First-principles data

Q: What does r2SCAN+rVV10 give for the band of the bend of OH bonded to Si (3 modes per cell) at the reacting site after the step O-H* + Mo(NMe2)4 → O-Mo(NMe2)3* + HNMe2 on α-cristobalite SiO2(101) with 4.9 single silanols per nm² (1.6 nm² cell) (remark: such values missed their lab check in r2SCAN+rVV10; the product may have lower forms)?
A: The harmonic wave number of the lowest-energy mode in the band is 995 cm^-1, the harmonic wavenumber of the highest mode in the band is 1040 cm^-1, the harmonic wavenumber ν̃ probed by a surface-normal electric field is 1034 cm^-1 and the harmonic frequency for in-plane polarization is 1021 cm^-1.

Q: What does PBEsol ΔSCF on r2SCAN+rVV10 geometries give for an I atom (in I3Ti; bonded to Ti, and to 2 Zr of the surface) of reacted TiI4 (split into I3Ti (on O and Zr) and I (on Zr)) on bare m-ZrO<sub>2</sub>(-111) surface (adsorption density 0.75 nm⁻²) (remark: not checked against measurements; other products may be lower)?
A: The core-level I 3d5/2 binding-energy shift (relative to I bonded to Ti in gaseous titanium tetraiodide) is -1.57 eV.